Within DFT (r2SCAN), cubic BeO (beryllium oxide) (space group F-43m) (remark: without LO-TO splitting) is found to have a highest zone-center phonon frequency of 726 cm-1. When BeO (bromellite, P63mc) is measured, the highest zone-centre phonon is 1097 cm⁻¹ (Raman).